First-principles data

Task: estimate the PBEsol ΔSCF on r²SCAN+rVV10 geometries result for a surface Ir atom (bonded to 9 Ir, and to O of the adsorbate; 1.2 Å below the adsorbate-free surface's top heavy atom) beside intact adsorbed HCOOH on Ir(111), with a quarter layer of O in fcc hollows (2×2) (coverage 0.98 per nm²).
Answer: Ir 4f7/2 core-level binding energy (CLBE, Fermi-level reference, aligned to one measured peak) 60.52 eV and Ir 4f7/2 chemical shift referenced to the substrate's own Ir 4f7/2 line -0.28 eV